DFT results

Q: What does BLYP give for CaRh2S6 (P-31m) (remark: doubtful: it includes the strain energy of another functional's geometry)?
A: The formation energy per atom is -0.6 eV/atom.

Task: estimate the GGA-PBEsol result for Pb2CdBi2 (I4/mmm).
Answer: formation energy per atom 0.2 eV/atom

Task: estimate the OFR2 result for FeAu3F7 (Cmmm) (remark: doubtful: it includes the strain energy of another functional's geometry).
Answer: formation energy per atom -1.1 eV/atom

Task: estimate the HSE06+D3(BJ) result for InGaSeTe (R3m).
Answer: formation energy per atom -0.5 eV/atom